{"formula": "quartz (silica)", "sg": "P3₂21, no. 154", "case": "C_O-Ge_Si pair, charge -1, C1 symmetry, atom: the defect's C, with 1 Si and 1 Ge as neighbours", "xc": "r²SCAN", "on-site IFC along the stiffest principal axis (rest of the lattice fixed) [eV/Å²]": 40.7, "self-force constant along the middle principal axis with the rest of the lattice frozen [eV/Å²]": 12.2, "on-site force constant along the softest direction (all other atoms fixed) [eV/Å²]": 3.67}